Computed values

compound; symmetry; system; functional; net spin on the atom (in its Voronoi cell) [electrons]
monoclinic HfO2; P21/c; C on O's site next to Lu on Hf's site, charge +2, spin 1/2, on the O site with 3 Hf at a mean 2.08 Å, about C1 symmetry, nucleus: Hf with 6 O at 2.06 to 2.22 Å and 1 C at 2.30 Å, 2.3 Å from the atom with the most spin; DD-PBE0 on HSE06 geometries; 0.097